DFT results

crystal & space group & case & theory & result \\
\hline
NbMo$_{4}$ (100) surface & I4/m & slab thickness = 7.1 Å & r2SCAN & mean distance to the nearest neighbour 2.627 Å; distance between the film's outermost nuclei 5.802 Å; shortest distance between two atoms 2.549 Å \\
Ag8Ge & I4/mmm & (100) surface, 17.2 Å film & r2SCAN & mean distance to the nearest neighbour 2.836 Å; distance between the film's outermost nuclei 15.76 Å; shortest distance between two atoms 2.733 Å \\
NbPtSi & Pnma & (110) surface, 6.6 Å film & r2SCAN & mean distance to the nearest neighbour 2.414 Å; distance between the film's outermost nuclei 5.692 Å; shortest distance between two atoms 2.314 Å \\
dinickel silicide (100) surface & P4/nmm & slab thickness = 8.5 Å & r2SCAN & mean distance to the nearest neighbour 2.235 Å; distance between the film's outermost nuclei 6.916 Å; shortest distance between two atoms 2.215 Å \\
CsScGeBr$_{6}$ (11-20) surface & P312 & slab thickness = 3.5 Å & r2SCAN & mean distance to the nearest neighbour 2.603 Å; distance between the film's outermost nuclei 3.478 Å; shortest distance between two atoms 2.444 Å \\
LaY$_{4}$Au$_{5}$ & - & (110)-cut slab, ca. 10 Å thick, outermost gold exchanged for copper & PBEsol & mean distance to the nearest neighbour 2.854 Å; height between the outermost atoms 7.632 Å; distance from a replaced site to the nearest atom of the rest of the film 2.791 Å \\
BaLaNO (100) surface & Pca2$_{1}$ & slab thickness = 3.7 Å & HSE06 & mean distance to the nearest neighbour 2.320 Å; distance between the film's outermost nuclei 1.511 Å; shortest distance between two atoms 2.261 Å \\
Ta$_{4}$NbW$_{5}$ (110) surface & P4/mmm & slab thickness = 9.1 Å & r2SCAN & mean distance to the nearest neighbour 2.740 Å; distance between the film's outermost nuclei 6.856 Å; shortest distance between two atoms 2.722 Å \\